rev-vdW-DF2 predicts that CdGeN2 (cadmium germanium nitride) (#119) has a formation energy from the elements of 0.75 eV atom⁻¹. r²SCAN predicts that KIF2 (P63/mmc) has a formation energy from the elements of -2.04 eV atom⁻¹. rVV10 gives ZrV2S5Se (#8) a formation energy from the elements of -1.10 eV atom⁻¹. MS0 predicts that ordered Cd0.8Hg0.2Se0.2Te0.8 (#82) (remark: doubtful: it includes the strain energy of another functional's geometry) has a formation energy from the elements of -0.44 eV atom⁻¹.